First-principles data

Task: estimate the r²SCAN result for YZrCo₄ in F4̄3m, cubic.
Answer: first-neighbor distance r(Co–Co) 2.48 Å, first-neighbor distance r(Y–Co) 2.92 Å and first-neighbor distance r(Zr–Co) 2.92 Å

Q: What does r2SCAN+rVV10 give for PuBr₂Cl₃ in Cm, monoclinic?
A: The first-neighbor distance r(Pu–Cl) is 2.46 Å and the first-neighbor distance r(Pu–Br) is 2.62 Å.

Task: estimate the r²SCAN result for BaRh₂In₂ in P4/nmm, tetragonal.
Answer: first-neighbor distance r(Rh–In) 2.68 Å and first-neighbor distance r(Ba–Rh) 3.42 Å

Task: estimate the r²SCAN result for Co4Pt in Imma.
Answer: first-neighbor distance r(Co–Co) 2.29 Å and first-neighbor distance r(Co–Pt) 2.54 Å

Q: What does r2SCAN+rVV10 give for Cs₄NpO₅ in I4, tetragonal?
A: The first-neighbor distance r(Np–O) is 1.99 Å and the first-neighbor distance r(Cs–O) is 2.92 Å.

Task: estimate the r²SCAN result for Y₂RuAuAl₄ in Amm2, orthorhombic.
Answer: first-neighbor distance r(Ru–Al) 2.56 Å, first-neighbor distance r(Au–Al) 2.62 Å, first-neighbor distance r(Y–Ru) 2.87 Å and first-neighbor distance r(Y–Au) 2.94 Å

Task: estimate the r2SCAN+rVV10 result for CsRh5Te8 in C2/m.
Answer: first-neighbor distance r(Rh–Te) 2.62 Å and first-neighbor distance r(Cs–Te) 3.76 Å

Q: What does r²SCAN give for BaMgZn4Al2 in R-3m?
A: The first-neighbor distance r(Zn–Al) is 2.61 Å, the first-neighbor distance r(Mg–Zn) is 2.75 Å and the first-neighbor distance r(Ba–Zn) is 3.40 Å.